DFT results

Compound, Case, Method, Remark, Forward barrier height [eV]
ordinary Ge–Ge bond in the vicinity of the Ge(001)/GeO2 interface, "1.1 Å into the Ge from interface 1, total charge 0, reaction: Ge-Ge + HCl → Ge-Cl + H-Ge", DFT (r2SCAN), one path at one site in one model; may include a change elsewhere in the stack; an end point may not be fully relaxed; not checked against measurements, 1.84
Si0.75Ge0.25(110)/SiO2 interface with Si0.75Ge0.25 pseudomorphically strained to Si, "Si dangling bond (backed by three Si, a centre of the Pb family) near the interface, 0.7 Å into the Si0.75Ge0.25 from interface 2, total charge 0, reaction: Si-H + HF → Si-F + H2", hybrid DFT (HSE06), one path at one site in one model; an end point may not be fully relaxed; the path dips below its start; not checked against measurements, 1.42